Computed values

r2SCAN+rVV10 run on amorphous Si3N4 with surface densities of 4.3 NH2 and 4.3 NH per nm², reaction N-H* + Ru(C6H6)(chd) → N-Ru(C6H6)(chd·H)* (Ru(C6H6)(chd) = (benzene)(1,3-cyclohexadiene)ruthenium) at a full inhibitor layer of acetylacetone (enol) (bound by Hacac + NH2* → C5H7O2* + NH3; 3.4 per nm²), less one molecule per cell,, supercell area of 1.16 nm² (remark: not checked against measurements; a spectator ligand has slipped on or left its metal; an unconfirmed saddle; its edge-sharing tetrahedra may be unusually reactive; one patch of a glass that a learned potential made; the slab has a lower form) finished: transition-state energy (relative to the separated reactants) = 1.94 eV, activation barrier (from the adsorbed state) = 2.63 eV, shift of the transition-state energy by the inhibitor (inhibited less uninhibited surface, each at its best site) = 1.01 eV
optB88-vdW//r2SCAN+rVV10 run on OH-terminated amorphous Al2O3 (7.2 OH nm⁻²), reaction O-H* + Ru(EtCp)2 → O-Ru(EtCp)* + EtCpH (Ru(EtCp)2 = bis(ethylcyclopentadienyl)ruthenium) at a full inhibitor layer of butylphosphonic acid (bound by BuPO3H2 + OH* → PC4H10O3* + H2O; 5.4 per nm²), less one molecule per cell,, supercell area of 1.11 nm² (remark: not checked against measurements; a structure isn't fully relaxed; from a constrained structure, not a true saddle; one patch of a glass that a learned potential made; the reference layer relaxed to a lower form; the slab has a lower form) finished: transition-state energy (relative to the separated reactants) = 5.39 eV, activation barrier (from the adsorbed state) = 6.52 eV, shift of the transition-state energy by the inhibitor (inhibited less uninhibited surface, each at its best site) = 4.85 eV